Computed values

| Compound | Space group | Functional | Computed band gap [eV] |
|---|---|---|---|
| KSe4Sn2 | Cm, No. 8 | DFT-HSE06 | 2.04 |